We ran PBE+D3(BJ) on a neutral Zn antisite on the In site (Zn_In) in ordered Cd0.5Zn0.5In2O4 in F-43m, #216 (28-atom cell) and found that its total magnetic moment per cell is 1 μB and its largest on-site spin moment is 0.159 μB.

We ran DFT-r2SCAN on Sn2Pb3S5 in C2/m, #12 and found that its closest atom–atom distance is 2.877 angstrom.

We ran AM05 on the (001) face of BiPdSb in P-1, #2 (12.6 Å film) and found that its calculated VBM–CBM gap is 0.00 eV.

We ran DFT-PBEsol on BaSrSbVO6 in F-43m, #216 and found that its magnetization M is 0.20 Bohr magnetons per atom.

When the (110) face of AuLi3 in Fm-3m, #225 (11.0 Å film) is calculated with DFT-PBE, the electronic density of states near the Fermi level (within about 0.2 eV) is 0.394 states/eV per atom.

When a neutral Ge monovacancy (V_Ge) (site 3 of 3) in ordered Sn0.125Ge0.875 in I-42m, #121 (32-atom cell, Sn-rich) is calculated with DFT-r2SCAN (remark: doubtful: it includes the strain energy of another functional's geometry), the formation enthalpy is 3.21 eV.

When the (010) face of cubic PdSe2 (6.3 Å film) is calculated with DFT-PBE, the mean nearest-neighbor separation is 2.488 angstrom, the distance between the top and bottom atomic planes of the slab is 4.828 angstrom and the closest atom–atom distance is 2.457 angstrom.

When a two-dimensional (2D) nanosheet of BiSbSe3 in C2/m, #12 (1 layer) is calculated with PBE+D3(BJ), the calculated VBM–CBM gap is 0.86 eV.

We ran PET-MAD-S 1.6+D3(BJ) (machine-learned potential) on AgCuI2 in P-4m2, #115 (remark: doubtful: the cell and its end members may not have kept one structure) and found that its energy relative to the composition-weighted average of CuI and AgI in their F-43m forms is 6.934 meV atom⁻¹.

We ran DFT-PBEsol on a neutral Ge monovacancy (V_Ge) in ordered Ge0.25Si0.75 in R3m, #160 (under +1.5% of biaxial strain in the (0001) plane ({111} on the underlying cubic axes), 28-atom cell) (remark: doubtful) and found that its total magnetic moment per cell is 0.000 μB.

We ran DFT-PBEsol on the (100) face of PbBa in Cmcm, #63 (10.6 Å film) and found that its specific surface energy is 0.69 J m-2.

When the (11-20) surface of β-NaS in P63/mmc (4.5 Å film) is calculated with DFT (LDA), the ionization energy is 3.79 eV.

We ran DFT-PBEsol on a (100)-oriented slab of Au3Pd2 (about 8 Å thick ({211} on the underlying cubic axes), with Co for the outermost Pd) (remark: doubtful) and found that its electronic density of states near the Fermi level (within about 0.2 eV) is 1.151 states/eV per atom.

We ran GFN1-xTB (tight binding) on As incorporated on the Ge sublattice (As_Ge) (site 2 of 4) in Ge4Si3C in R3m, #160 (1 in 16) and found that its electronic density of states near the Fermi level (within about 0.4 eV) is 0.163 states/eV per atom.

When Ni2CeGe2 in I4/mmm, #139 is calculated with DFT-PBEsol, the unit cell dimension a is 4.083 angstrom, the cell length c is 9.621 angstrom, the crystallographic density Dx is 8.342 g cm⁻³, the mean nearest-neighbor separation is 2.505 angstrom and the closest atom–atom distance is 2.344 angstrom. Experiment gives it a = 4.15, c = 9.854 Å (ThCr2Si2 type).

We ran DFT-PBEsol on a (110)-oriented slab of CuAu (about 10 Å thick, with Ni for the outermost Au) and found that its mean nearest-neighbor separation is 2.518 angstrom and its substituent–host nearest-neighbor distance in the film is 2.421 angstrom.

When ordered Zr0.5Ti0.5Se2 in P2/m, #10 is calculated with PBE+D3(BJ), the electronic density of states near the Fermi level (within about 0.4 eV) is 0.258 states/eV per atom.

We ran DFT-PBEsol on ordered InSb0.75As0.25 in P-43m, #215 and found that its volume is 33.0 Å³/atom.

When a two-dimensional (2D) nanosheet of ordered InSe0.5S0.5 in R3m, #160 (2 layers) is calculated with PBE+D3 (remark: doubtful), the ionization energy is 6.18 eV.

When the (110) face of NbN in I41md, #109 (4.1 Å film) is calculated with DFT-PBEsol, the workfunction is 2.93 eV. When NbN (phase not stated) is measured, the work function is 3.92 eV.

When the (110) face of chalcopyrite AlCuS2 (9.4 Å film) is calculated with DFT-PBEsol, the electron affinity χ is 4.12 eV.

When the (11-20) face of ordered AlP0.5As0.5 in R3m, #160 (5.9 Å film) is calculated with DFT-PBE, the ionization energy is 5.48 eV.

We ran DFT (LDA) on the (110) face of zinc-blende InP (16.6 Å film) and found that its calculated minimum direct band gap is 0.914 eV. Measurements on bulk InP (zinc-blende, F-43m) find a band gap of 1.29 eV.

We ran DFT-PBE on ordered BiOCl0.75Br0.25 in Amm2, #38 and found that its unit cell dimension a is 3.912 angstrom, its b lattice parameter is 7.822 angstrom and its cell length c is 17.15 angstrom.